Computed values

[PBEsol] Ni₂TaSi (No. 194), (101̄1) facet, non-spin-polarized: work function = 4.8 eV
[r2SCAN] Sr₃Mg₃Al₈ (No. 71), (001) facet: work function = 3.2 eV
[r2SCAN] Zr₃As₂ (No. 62), (201) facet: work function = 3.6 eV
[r2SCAN] LaNiZn (No. 12), (100) facet, non-spin-polarized: work function = 3.0 eV
[r2SCAN+rVV10] CsPt3In4Ga (P6/mmm), (0001) surface: work function = 1.8 eV
[r2SCAN] Ba₄Hf₂TaO₁₀ (No. 139), (001) facet: work function = 2.3 eV
[r2SCAN] Nb₇Pd₄Pt₁₂Au₄ (No. 12), (001) facet: work function = 4.6 eV
[r2SCAN] Sc5MgCu4 (P4/m), (210) surface: work function = 3.4 eV